DFT results

| formula | symmetry | functional | result |
|---|---|---|---|
| rhombohedral perovskite LaGaO<sub>3</sub> | - | r²SCAN | electronic permittivity 4.64; lowest optical vibration at Γ 49 cm⁻¹; highest vibration at Γ, with the longitudinal shift 712 cm⁻¹; mean frequency of the polar vibrations 159 cm⁻¹ |
| Sr<sub>3</sub>(BO<sub>3</sub>)<sub>2</sub> | R-3c, #167 | r²SCAN | electronic permittivity 2.94; lowest optical vibration at Γ 47 cm⁻¹; highest vibration at Γ, with the longitudinal shift 1332 cm⁻¹ |
| MgCdGe<sub>2</sub>P<sub>4</sub> | I-4, #82 | HSEsol | electronic permittivity 8.97; lowest optical vibration at Γ 83 cm⁻¹; highest vibration at Γ, with the longitudinal shift 419 cm⁻¹ |
| Li7W5O16 | P1 | HSE06, on the structure from r2SCAN+U+rVV10 | electronic permittivity 4.85 |